1. tetragonal AlZrSbO6 [P42nm]: r2SCAN electrons per atom (filled shells, Sb 5p) 1.1, band centre from the valence band top (filled shells, Sb 5p) -5.06 eV, electrons per atom (filled shells, O 2p) 5.0, band centre from the valence band top (filled shells, O 2p) -2.76 eV
2. hexagonal Rh5PdSn3 [P63/mcm]: r2SCAN electrons per atom (filled shells, Sn 5p) 2.5, band centre from the Fermi level (filled shells, Sn 5p) -4.06 eV
3. orthorhombic Y2Ag3Si [Fmmm]: r2SCAN electrons per atom (filled shells, Y 4d) 2.1, band centre from the Fermi level (filled shells, Y 4d) -2.23 eV, electrons per atom (filled shells, Ag 4d) 9.7, band centre from the Fermi level (filled shells, Ag 4d) -5.23 eV, electrons per atom (filled shells, Si 3p) 3.4, band centre from the Fermi level (filled shells, Si 3p) -2.44 eV
4. rhombohedral Ba2Zr7O16 [R-3]: r2SCAN electrons per atom (filled shells, Ba 5p) 5.9, band centre from the valence band top (filled shells, Ba 5p) -9.86 eV, electrons per atom (filled shells, Zr 4d) 1.7, band centre from the valence band top (filled shells, Zr 4d) -2.87 eV, electrons per atom (filled shells, O 2p) 5.0, band centre from the valence band top (filled shells, O 2p) -1.87 eV
5. monoclinic La2Y3Si4 [P21/c]: r2SCAN electrons per atom (filled shells, La 5d) 2.2, band centre from the Fermi level (filled shells, La 5d) -2.00 eV, electrons per atom (filled shells, La 4f) 0.1, band centre from the Fermi level (filled shells, La 4f) -1.55 eV, electrons per atom (filled shells, Y 4d) 2.0, band centre from the Fermi level (filled shells, Y 4d) -2.06 eV
6. stannite-type Cu2HgGeTe4: r²SCAN+rVV10 electrons per atom (filled shells, Cu 3d) 9.8, band centre from the Fermi level (filled shells, Cu 3d) -2.54 eV, electrons per atom (filled shells, Hg 5d) 10, band centre from the Fermi level (filled shells, Hg 5d) -7.44 eV, electrons per atom (filled shells, Ge 4s) 1.5, band centre from the Fermi level (filled shells, Ge 4s) -9.72 eV
7. tetragonal Cu4Zn5 [I4/mmm]: r2SCAN electrons per atom (filled shells, Cu 3d) 9.8, band centre from the Fermi level (filled shells, Cu 3d) -3.35 eV, electrons per atom (filled shells, Zn 3d) 10, band centre from the Fermi level (filled shells, Zn 3d) -7.94 eV
8. orthorhombic La2InTe [Pmmm]: r²SCAN+rVV10 electrons per atom (filled shells, La 5d) 2.1, band centre from the Fermi level (filled shells, La 5d) -1.84 eV, electrons per atom (filled shells, La 4f) 0.1, band centre from the Fermi level (filled shells, La 4f) -1.63 eV, electrons per atom (filled shells, In 5s) 1.3, band centre from the Fermi level (filled shells, In 5s) -4.95 eV
9. monoclinic RbSi3BO8 [C2]: r2SCAN electrons per atom (filled shells, Rb 4p) 6.0, band centre from the valence band top (filled shells, Rb 4p) -8.24 eV, electrons per atom (filled shells, Si 3p) 0.9, band centre from the valence band top (filled shells, Si 3p) -5.03 eV, electrons per atom (filled shells, B 2p) 1.1, band centre from the valence band top (filled shells, B 2p) -5.55 eV
10. Sr2IrPd3As4 [P-4m2]: r2SCAN electrons per atom (filled shells, Ir 5d) 8.2, band centre from the Fermi level (filled shells, Ir 5d) -2.78 eV, electrons per atom (filled shells, Pd 4d) 9.3, band centre from the Fermi level (filled shells, Pd 4d) -3.57 eV, electrons per atom (filled shells, As 4s) 1.7, band centre from the Fermi level (filled shells, As 4s) -11.55 eV
11. rhombohedral In4Sn3 [R-3m]: r2SCAN electrons per atom (filled shells, Sn 5p) 2.5, band centre from the Fermi level (filled shells, Sn 5p) -2.76 eV
12. monoclinic Ir2SnGe [P21/c]: r2SCAN electrons per atom (filled shells, Ir 5d) 8.1, band centre from the Fermi level (filled shells, Ir 5d) -2.82 eV, electrons per atom (filled shells, Sn 5s) 1.4, band centre from the Fermi level (filled shells, Sn 5s) -7.90 eV, electrons per atom (filled shells, Sn 5p) 2.5, band centre from the Fermi level (filled shells, Sn 5p) -3.86 eV